Simulation summary

At the HSE06 level, an adatom of H on free-standing monolayer WS2 (2H) under 2% biaxial tension (remark: such sites, shapes and spins missed their lab check) shows a net spin moment (charge +1) of 0.0 μB, a distance from the H atom to its nearest neighbour, S (charge +1) of 1.35 Å, a height of the H atom above the sheet's outer atomic plane (charge +1) of 1.24 Å, a Bader charge of the H atom (charge +1) of 0.10 e, a net spin moment (charge 0) of 1 μB and a distance from the H atom to its nearest neighbour, S (charge 0) of 1.39 Å.

At the ωB97X-D3(BJ) level, gaseous PtH(CH3)3(cod) (cod: 1,5-cyclooctadiene) shows a dipole moment of 3.69 D.

According to HSE06 ΔSCF on r2SCAN+rVV10 geometries, a C atom (in C16H41N4Nb; bonded to 3 H and C; one of 9 alike) of reacted Nb(NtBu)(NEt2)3 (turned into C16H41N4Nb (with H2 from the slab, on O)) on α-cristobalite SiO2(101) with 4.9 single silanols per nm² (coverage 0.61 per nm²) (remark: its lab check passed, but had no case like this; other products may be lower) has a core-level C 1s binding energy (from the vacuum level of the adsorbate-free surface, calibrated to one measured line) of 290.66 eV.

According to rev-vdW-DF2, SiH2Cl(ads) → SiHCl(ads) + H(ads) on Si-terminated C54-phase TiSi2(111) has a Si-H distance in the transition state (breaking bond) of 2.36 Å, a magnitude of the transition state's imaginary frequency (rigid slab) of 76 cm-1, a net Bader charge on the adsorbate in the transition state of -0.74 e and a zero-point correction to the forward barrier of -0.05 eV.